Computed values

Compound, Space group, Case, Functional, Peak p-type ZT at 600 K with the lattice thermal conductivity scaled from 300 K
BiInS3, "Pnma, #62", "temperature: 600, bands: hse06, carriers: holes, doping: 19", "derived from AMSET without the carriers' screening of phonons (r2SCAN's bands fitted to HSE06's, with spin-orbit coupling), and from the phonons' Boltzmann equation (r2SCAN+rVV10)", 0.336
Ga2GeSe, "I-42d, #122", -, "derived from AMSET without the carriers' screening of phonons (r2SCAN's bands fitted to HSE06's, with spin-orbit coupling), and from the phonons' Boltzmann equation (r2SCAN)", 0.405
Be2SeTe, "I-42d, #122", -, "derived from AMSET without the carriers' screening of phonons (r2SCAN's bands fitted to HSE06's, with spin-orbit coupling), and from the phonons' Boltzmann equation (r2SCAN+rVV10)", 0.0465
InPSZn, "R3m, #160", -, "derived from AMSET without the carriers' screening of phonons (r2SCAN's bands fitted to HSE06's, with spin-orbit coupling), and from the phonons' Boltzmann equation (r2SCAN)", 0.129